{"formula": "hexagonal lanthana", "case": "N–Al defect pair (N_O–Al_La), charge +2, spin 1/2, on the O site with 4 La at a mean 2.39 Å, about C1 symmetry, nucleus: La with 7 O at 2.39 to 2.75 Å, 5.42 Å from the atom with the most spin", "xc": "HSE06 hybrid DFT", "remark": "the isotropic part lacks core polarization", "principal ¹³⁹La hyperfine value (smallest in size) [MHz]": 3.84, "principal ¹³⁹La hyperfine value (middle in size) [MHz]": 3.92, "principal ¹³⁹La hyperfine value (largest in size) [MHz]": 7.53}